Computed values

| compound | space group | functional | result |
|---|---|---|---|
| ClFORu | Imm2 | r2SCAN+rVV10 shifted to the HSE06 gap | refractive index n (λ → ∞) 3.38; high-frequency relative permittivity 11.4; optical birefringence (λ → ∞) 3.011; direct optical absorption onset E_onset at 1 μm⁻¹ 2.27 eV; calculated absorption threshold measured from the band-gap energy 0.04 eV; direct optical absorption onset E_onset at 10 μm⁻¹ 2.30 eV |
| Pt2AuZn7 | P3m1 | r2SCAN | absorptive part of the interband relative permittivity at 0.5 eV 127; absorptive part of the interband relative permittivity at 0.75 eV 82; absorptive part of the interband relative permittivity at 1 eV 41; absorptive part of the interband relative permittivity at 1.25 eV 30; absorptive part of the interband relative permittivity at 1.5 eV 20; absorptive part of the interband relative permittivity at 2 eV 8.1 |